Computed values

r2SCAN meta-GGA predicts that Al on Si's site with added H near the interface of nitrided SiO2 on the polar faces of 4H-SiC (depth 5.8 Å into 4H-SiC measured from interface 1, the (0001) Si face of 4H-SiC facing nitrided SiO₂) (remark: one site in one model; not checked against measurements) has a H binding energy, interstitial reference 4.9 Å into the 4H-SiC (positive = bound), p-type limit with E_F at the 4H-SiC VBM of 0.79 eV, an energy gained by moving H from an interstitial site 4.9 Å into 4H-SiC to the bound site, E_F at the gap centre of 4H-SiC of 1.11 eV and a H binding energy, interstitial reference 4.9 Å into the 4H-SiC (positive = bound), n-type limit with E_F at the 4H-SiC CBM of -0.57 eV.